DFT (r2SCAN) predicts that AlPd₂HfSr [No. 119] has a ρ0λ along c of 18.33 10⁻¹⁶ Ω m².
DFT (PBEsol) predicts that Ag₂PbSe₂ [No. 164] has a bulk modulus K of 62 GPa.
vdW-DF2 gives CdSrBaF₆ [No. 44] a theoretical direct band gap of 4.342 eV.
vdW-DF predicts that Cs₂Mg₂SbBi [No. 99] has a cell volume per atom of 40 Å3/atom.
hybrid DFT (HSE06) gives MnCu₂Ba₂O₂Se₂ [No. 139] a net spin moment of 0.6 μB per atom.
DFT (PBEsol) gives Mo₄WC₅ [No. 187] a bulk modulus K of 380 GPa.
hybrid DFT (HSE06) gives SiGe [Imm2] a cell volume per atom of 23 Å3/atom.
MACE-MPA-0 (machine-learned potential) gives NiRh₂LiC [No. 123] a c44 of 45.58 GPa, a Poisson's ratio from the Hill-averaged bulk and shear moduli of 0.312, a speed of sound (longitudinal, polycrystalline) of 5.563 km s⁻¹, a polycrystalline transverse sound velocity of 2.906 km s⁻¹ and an elastic Debye temperature θD of 421.6 K.